Formula; Case; Theory; Remark; Result
B solute at the Σ11 (113)/[1-10] symmetrical tilt grain boundary of bcc Mo; 1 solute atom per 0.99 nm²; DFT (PBEsol); only its sign in r2SCAN was checked against measurements; Rice-Wang embrittlement energy per solute atom, signed negative for embrittlers and positive for cohesion enhancers, solute at its lowest-energy site on either fracture surface 0.89 eV
hcp Ru Σ7 (21-30)[0001] symmetrical tilt grain boundary with C impurity; 1 solute atom per 0.61 nm²; r2SCAN meta-GGA; "only its sign was checked against measurements; the host has moments that may be an artifact"; "change in Griffith work of interfacial separation per solute atom (Rice-Wang, negative if embrittling), solute kept at the site where cleavage finds it 0.00 eV; change in work of separation per unit area (solute left in its as-cleaved position) 0.00 J/m^2"